Calculated properties

We ran TASK on r2SCAN geometries on silicon (space group Fd-3m) substitutionally doped with tin to 7.7×10²⁰ atoms/cm³ (1.56 atomic percent) (periodic array of neutral dopants, at the undoped r2SCAN lattice, no spin-orbit coupling) (remark: not checked against measurements) and found that its zone-folding-corrected conduction-band group velocity relative to the undoped band's, at the Fermi level that one electron per dopant would give is 0.99, its conduction-band spectral weight after unfolding, at the energy one electron per impurity atom would reach is 97 %, its Sn character of the conduction band at the Fermi level corresponding to one electron per dopant is 2.0 % and its CB weight on replaced host atom (undoped, at E_F for n = N_dopant) is 1.6 %.

When SnO2 (P42/mnm) with W on 3.12% of the Sn sites (8.6×10²⁰ cm⁻³) (periodic array of neutral dopants, at the undoped r2SCAN lattice, no spin-orbit coupling) is calculated with TASK on r2SCAN geometries (remark: not checked against measurements; dopant states pin the Fermi level, so the carrier count is an estimate), the zone-folding-corrected conduction-band group velocity relative to the undoped band's, at the Fermi level that one electron per dopant would give is 0.97, the conduction-band spectral weight after unfolding, at the energy one electron per impurity atom would reach is 97 %, the W character of the conduction band at the Fermi level corresponding to one electron per dopant is 0.7 % and the CB weight on replaced host atom (undoped, at E_F for n = N_dopant) is 1.7 %.

We ran r2SCAN on Si (Fd-3m) with As on 1.85% of the Si sites (9.2×10²⁰ cm⁻³) (periodic array of neutral dopants, at the undoped r2SCAN lattice, no spin-orbit coupling) (remark: not checked against measurements) and found that its folding-corrected band slope dE/dk at the Fermi surface relative to the undoped band's is 0.98, its Fermi-surface spectral weight of the unfolded band is 96 %, its projection of the band onto As atoms at the Fermi surface is 4.7 % and its site-projected band weight at the Fermi surface (replaced atom, before doping) is 1.9 %.

When InGaZnO4:Hf (R3m) at a doping concentration of 4.9×10²⁰ cm⁻³ (4% of Ga replaced) (crystal with Ga and Zn in separate layers, periodic array of neutral dopants, at the undoped r2SCAN lattice, no spin-orbit coupling) is calculated with TASK on r2SCAN geometries (remark: not checked against measurements), the folding-corrected band slope dE/dk at the Fermi surface relative to the undoped band's is 0.99, the Fermi-surface spectral weight of the unfolded band is 99 %, the projection of the band onto Hf atoms at the Fermi surface is 0.4 % and the site-projected band weight at the Fermi surface (replaced atom, before doping) is 0.8 %.

We ran TASK on r2SCAN+rVV10 geometries on 2H-MoS2 (P63/mmc) with Nb on 12.5% of the Mo sites (2.3×10²¹ cm⁻³) (bulk layered crystal, periodic array of neutral dopants, at the undoped r2SCAN+rVV10 lattice, no spin-orbit coupling) (remark: not checked against measurements; the band is ill-defined at some k-points) and found that its folding-corrected band slope dE/dk at the Fermi surface relative to the undoped band's is 1.04, its Fermi-surface spectral weight of the unfolded band is 80 %, its projection of the band onto Nb atoms at the Fermi surface is 3.7 % and its site-projected band weight at the Fermi surface (replaced atom, before doping) is 8.0 %.

When P63mc ZnO containing 2.6×10²¹ cm⁻³ of Cd_Zn substitutional defects (6.25% of Zn sites) (periodic array of neutral dopants, at the undoped r2SCAN lattice, no spin-orbit coupling) is calculated with r2SCAN (remark: not checked against measurements), the zone-folding-corrected conduction-band group velocity relative to the undoped band's, at the Fermi level that one electron per dopant would give is 0.99, the conduction-band spectral weight after unfolding, at the energy one electron per impurity atom would reach is 97 %, the Cd character of the conduction band at the Fermi level corresponding to one electron per dopant is 6.2 % and the CB weight on replaced host atom (undoped, at E_F for n = N_dopant) is 2.6 %.

We ran LAK on r2SCAN geometries on heavily hydrogen-doped SnO2 (P42/mnm) with 1.04% oxygen-site substitution (5.7×10²⁰ cm⁻³) (periodic array of neutral dopants, at the undoped r2SCAN lattice, no spin-orbit coupling) (remark: not checked against measurements) and found that its folding-corrected band slope dE/dk at the Fermi surface relative to the undoped band's is 0.89, its Fermi-surface spectral weight of the unfolded band is 92 %, its projection of the band onto H atoms at the Fermi surface is 0.4 % and its site-projected band weight at the Fermi surface (replaced atom, before doping) is 0.4 %.

When the F-43m InAs host with carbon incorporated at 3.7% of the arsenic lattice positions (6.6×10²⁰ cm⁻³) (periodic array of neutral dopants, at the undoped r2SCAN+rVV10 lattice, no spin-orbit coupling) is calculated with HSE06 on r2SCAN geometries (remark: not checked against measurements), the folding-corrected band slope dE/dk at the Fermi surface relative to the undoped band's is 0.98, the Fermi-surface spectral weight of the unfolded band is 98 %, the projection of the band onto C atoms at the Fermi surface is 2.0 % and the site-projected band weight at the Fermi surface (replaced atom, before doping) is 2.7 %.

When β-Ga2O3 (space group C2/m) doped with 1.6×10²¹ cm⁻³ I (2.78% substitution on the O sublattice) (periodic array of neutral dopants, site beside 3 Ga (1 of them tetrahedral), at the undoped r2SCAN lattice, no spin-orbit coupling) is calculated with TASK on r2SCAN geometries (remark: not checked against measurements; forms that distort the whole host were lower), the folding-corrected band slope dE/dk at the Fermi surface relative to the undoped band's is 1, the Fermi-surface spectral weight of the unfolded band is 87 %, the projection of the band onto I atoms at the Fermi surface is 1.6 % and the site-projected band weight at the Fermi surface (replaced atom, before doping) is 1.4 %.

When the F-43m InP host with magnesium incorporated at 3.7% of the indium lattice positions (7.3×10²⁰ cm⁻³) (periodic array of neutral dopants, at the undoped r2SCAN+rVV10 lattice, no spin-orbit coupling) is calculated with r2SCAN (remark: not checked against measurements), the folding-corrected band slope dE/dk at the Fermi surface relative to the undoped band's is 0.96, the Fermi-surface spectral weight of the unfolded band is 98 %, the projection of the band onto Mg atoms at the Fermi surface is 0.4 % and the site-projected band weight at the Fermi surface (replaced atom, before doping) is 1.0 %.

When InGaZnO4:Si (R3m) at a doping concentration of 7.7×10²⁰ cm⁻³ (6.25% of Zn replaced) (crystal with Ga and Zn in separate layers, periodic array of neutral dopants, at the undoped r2SCAN lattice, site symmetry m, no spin-orbit coupling) is calculated with TASK on r2SCAN geometries (remark: not checked against measurements), the folding-corrected band slope dE/dk at the Fermi surface relative to the undoped band's is 1, the Fermi-surface spectral weight of the unfolded band is 98 %, the projection of the band onto Si atoms at the Fermi surface is 0.2 % and the site-projected band weight at the Fermi surface (replaced atom, before doping) is 0.5 %.

When GaN (P63mc) with S on 1.39% of the N sites (6.1×10²⁰ cm⁻³) (periodic array of neutral dopants, at the undoped r2SCAN lattice, no spin-orbit coupling) is calculated with TASK on r2SCAN geometries (remark: not checked against measurements), the folding-corrected band slope dE/dk at the Fermi surface relative to the undoped band's is 0.99, the Fermi-surface spectral weight of the unfolded band is 98 %, the projection of the band onto S atoms at the Fermi surface is 0.5 % and the site-projected band weight at the Fermi surface (replaced atom, before doping) is 0.9 %.

We ran LAK on r2SCAN geometries on InAs (F-43m) at 6.25% Si occupancy of the As site (1.1×10²¹ Si atoms per cm³) (periodic array of neutral dopants, at the undoped r2SCAN+rVV10 lattice, no spin-orbit coupling) (remark: not checked against measurements) and found that its folding-corrected band slope dE/dk at the Fermi surface relative to the undoped band's is 1.03, its Fermi-surface spectral weight of the unfolded band is 79 %, its projection of the band onto Si atoms at the Fermi surface is 8.9 % and its site-projected band weight at the Fermi surface (replaced atom, before doping) is 4.5 %.

When Nb-substituted ZnO (P63mc, Zn-site dopant fraction 2.08%, dopant density 8.8×10²⁰ cm⁻³) (periodic array of neutral dopants, at the undoped r2SCAN lattice, site symmetry m, no spin-orbit coupling) is calculated with LAK on r2SCAN geometries (remark: not checked against measurements; another form is close in energy, and other methods may prefer it), the folding-corrected band slope dE/dk at the Fermi surface relative to the undoped band's is 0.98, the Fermi-surface spectral weight of the unfolded band is 96 %, the projection of the band onto Nb atoms at the Fermi surface is 1.0 % and the site-projected band weight at the Fermi surface (replaced atom, before doping) is 0.9 %.

When germanium (space group Fd-3m) substitutionally doped with thallium to 6.8×10²⁰ atoms/cm³ (1.56 atomic percent) (periodic array of neutral dopants, at the undoped r2SCAN lattice, no spin-orbit coupling, conduction band edge taken at L) is calculated with r2SCAN (remark: not checked against measurements), the folding-corrected band slope dE/dk at the Fermi surface relative to the undoped band's is 0.99, the Fermi-surface spectral weight of the unfolded band is 81 %, the projection of the band onto Tl atoms at the Fermi surface is 5.6 % and the site-projected band weight at the Fermi surface (replaced atom, before doping) is 1.6 %.

We ran HSE06 on r2SCAN geometries on germanium (space group Fd-3m) with a substitutional carbon concentration of 1.4×10²¹ atoms/cm³ (3.12 at.%) (periodic array of neutral dopants, at the undoped r2SCAN lattice, no spin-orbit coupling, conduction band edge taken at L) (remark: not checked against measurements) and found that its zone-folding-corrected conduction-band group velocity relative to the undoped band's, at the Fermi level that one electron per dopant would give is 0.94, its conduction-band spectral weight after unfolding, at the energy one electron per impurity atom would reach is 80 %, its C character of the conduction band at the Fermi level corresponding to one electron per dopant is 5.0 % and its CB weight on replaced host atom (undoped, at E_F for n = N_dopant) is 3.1 %.

When SiGe (F-43m) at 6.25% Tl occupancy of the Si site (1.5×10²¹ Tl atoms per cm³) (ordered alloy, periodic array of neutral dopants, at the undoped r2SCAN lattice, no spin-orbit coupling) is calculated with r2SCAN (remark: not checked against measurements; the mass is rough, as the band is strongly mixed), the folding-corrected band slope dE/dk at the Fermi surface relative to the undoped band's is 0.97.

We ran TASK on r2SCAN geometries on 3C-SiC (F-43m) with Ge on 0.926% of the Si sites (4.5×10²⁰ cm⁻³) (periodic array of neutral dopants, at the undoped r2SCAN lattice, no spin-orbit coupling) (remark: not checked against measurements) and found that its zone-folding-corrected conduction-band group velocity relative to the undoped band's, at the Fermi level that one electron per dopant would give is 1, its conduction-band spectral weight after unfolding, at the energy one electron per impurity atom would reach is 100 %, its Ge character of the conduction band at the Fermi level corresponding to one electron per dopant is 0.7 % and its CB weight on replaced host atom (undoped, at E_F for n = N_dopant) is 0.6 %.

When InGaZnO4 in the R3m structure with 2.78% H occupancy of the O positions (dopant density 1.4×10²¹ cm⁻³) (crystal with Ga and Zn in separate layers, periodic array of neutral dopants, site beside 1 Ga and 3 Zn, at the undoped r2SCAN lattice, site symmetry m, no spin-orbit coupling) is calculated with HSE06 on r2SCAN geometries (remark: not checked against measurements), the folding-corrected band slope dE/dk at the Fermi surface relative to the undoped band's is 0.93, the Fermi-surface spectral weight of the unfolded band is 90 %, the projection of the band onto H atoms at the Fermi surface is 0.6 % and the site-projected band weight at the Fermi surface (replaced atom, before doping) is 1.2 %.

When β-Ga2O3 (space group C2/m) doped with 1.6×10²¹ cm⁻³ Cl (2.78% substitution on the O sublattice) (periodic array of neutral dopants, site beside 3 Ga (1 of them tetrahedral), at the undoped r2SCAN lattice, site symmetry m, no spin-orbit coupling) is calculated with HSE06 on r2SCAN geometries (remark: not checked against measurements), the folding-corrected band slope dE/dk at the Fermi surface relative to the undoped band's is 1.03, the Fermi-surface spectral weight of the unfolded band is 96 %, the projection of the band onto Cl atoms at the Fermi surface is 1.5 % and the site-projected band weight at the Fermi surface (replaced atom, before doping) is 1.5 %.

When 4H-SiC:N (P63mc, [N] = 1.0×10²¹ cm⁻³, 2.08% of C sites) (periodic array of neutral dopants, site beside 4 Si (quasi-cubic), at the undoped r2SCAN lattice, site symmetry 3m, no spin-orbit coupling) is calculated with r2SCAN (remark: not checked against measurements; another form is close in energy, and other methods may prefer it), the folding-corrected band slope dE/dk at the Fermi surface relative to the undoped band's is 1.01, the Fermi-surface spectral weight of the unfolded band is 98 %, the projection of the band onto N atoms at the Fermi surface is 3.2 % and the site-projected band weight at the Fermi surface (replaced atom, before doping) is 0.9 %.

We ran r2SCAN on β-Ga2O3 (C2/m) with Hf on 8.33% of the Ga sites (3.2×10²¹ cm⁻³) (periodic array of neutral dopants, site beside 6 O, at the undoped r2SCAN lattice, no spin-orbit coupling) (remark: not checked against measurements) and found that its folding-corrected band slope dE/dk at the Fermi surface relative to the undoped band's is 0.94, its Fermi-surface spectral weight of the unfolded band is 91 %, its projection of the band onto Hf atoms at the Fermi surface is 4.5 % and its site-projected band weight at the Fermi surface (replaced atom, before doping) is 4.0 %.

We ran TASK on r2SCAN geometries on SnO2 (P42/mnm) with Ce on 2.08% of the Sn sites (5.7×10²⁰ cm⁻³) (periodic array of neutral dopants, at the undoped r2SCAN lattice, no spin-orbit coupling) (remark: not checked against measurements) and found that its zone-folding-corrected conduction-band group velocity relative to the undoped band's, at the Fermi level that one electron per dopant would give is 0.93, its conduction-band spectral weight after unfolding, at the energy one electron per impurity atom would reach is 80 %, its Ce character of the conduction band at the Fermi level corresponding to one electron per dopant is 7.5 % and its CB weight on replaced host atom (undoped, at E_F for n = N_dopant) is 1.2 %.

We ran LAK on r2SCAN geometries on GaN (P63mc) with Te on 2.08% of the N sites (9.2×10²⁰ cm⁻³) (periodic array of neutral dopants, at the undoped r2SCAN lattice, no spin-orbit coupling) (remark: not checked against measurements) and found that its folding-corrected band slope dE/dk at the Fermi surface relative to the undoped band's is 0.97, its Fermi-surface spectral weight of the unfolded band is 88 %, its projection of the band onto Te atoms at the Fermi surface is 0.6 % and its site-projected band weight at the Fermi surface (replaced atom, before doping) is 1.3 %.